Within r2SCAN, Si solute at the Σ5(210)[001] STGB in bcc W (lowest-energy site, one solute atom per 0.90 nm²) is found to have a closest Si-W separation at the solute atom of 2.49 Å, a net Bader charge of the Si solute of -0.63 e and a V_Voronoi of the Si solute of 13.2 Å3.